compound, space group, method, "Tc (anisotropic Eliashberg, r2SCAN) [K]", experiment
LuZnSn, P6₃/mmc, anisotropic Eliashberg theory in r2SCAN, 0.0, -
YRuB₂, Pnma, anisotropic Eliashberg theory in r2SCAN, 23.3, superconducting temperature 7.8 K (LuRuB2 type)
Pd₃B, Pnma, anisotropic Eliashberg theory in r2SCAN, 0.0, -
CaHfPt₂, Fm-3m, anisotropic Eliashberg theory in r2SCAN, 1.5, -
ZrNbC₂, R-3m, anisotropic Eliashberg theory in r2SCAN, 6.9, -
Sc4ZrN5, Immm, anisotropic Eliashberg theory in r2SCAN, 0.4, -
C15 CaPt₂, Fd-3m, anisotropic Eliashberg theory in r2SCAN, 0.9, -
WNiB₂, Amm2, anisotropic Eliashberg theory in r2SCAN, 5.9, -
Ta₁₃W₃, Amm2, anisotropic Eliashberg theory in r2SCAN, 5.0, -
Sc3Cu4Ge4, Immm, anisotropic Eliashberg theory in r2SCAN, 0.0, -
LaPt₈As₂, C2/m, anisotropic Eliashberg theory in r2SCAN, 0.1, -
In₃Te₂, R-3m, anisotropic Eliashberg theory in r2SCAN, 0.6, -
WCo₂B₄, Immm, anisotropic Eliashberg theory in r2SCAN, 0.0, -
YPdGa₂, Cmcm, anisotropic Eliashberg theory in r2SCAN, 0.1, -
NiPd₂Te₂, Ibam, anisotropic Eliashberg theory in r2SCAN, 0.2, -
CuIn₂Se₄, I-4, anisotropic Eliashberg theory in r2SCAN, 0.0, -
Ni2TiAl, Fm-3m, anisotropic Eliashberg theory in r2SCAN, 3.1, -
ScHf5N5, C2/m, anisotropic Eliashberg theory in r2SCAN, 2.3, -
Ti₆ON, P-31c, anisotropic Eliashberg theory in r2SCAN, 2.8, -
Y₃HgTe₂, Immm, anisotropic Eliashberg theory in r2SCAN, 0.0, -
Hf₆CN₅, C2/m, anisotropic Eliashberg theory in r2SCAN, 4.1, -
NiPd₃Si₄, P2₁/m, anisotropic Eliashberg theory in r2SCAN, 0.2, -
Ti5N2, C2/c, anisotropic Eliashberg theory in r2SCAN, 0.2, -
BaRhCu₂, R3m, anisotropic Eliashberg theory in r2SCAN, 0.0, -
SrGe₂, P-3m1, anisotropic Eliashberg theory in r2SCAN, 0.0, -
Sr₃Mg₇Ga₄, C2/m, anisotropic Eliashberg theory in r2SCAN, 0.2, -
TiCu₃Zn, Cmcm, anisotropic Eliashberg theory in r2SCAN, 0.0, -
NbSi, Cmcm, anisotropic Eliashberg theory in r2SCAN, 6.9, -
Pr₂Cu₂Sn₃, Cmcm, anisotropic Eliashberg theory in r2SCAN, 0.0, -
ErZn₂, Imma, anisotropic Eliashberg theory in r2SCAN, 0.4, -
LaPtCuSn₂, P2₁/m, anisotropic Eliashberg theory in r2SCAN, 0.5, -
Ag₃Al, R3, anisotropic Eliashberg theory in r2SCAN, 0.0, -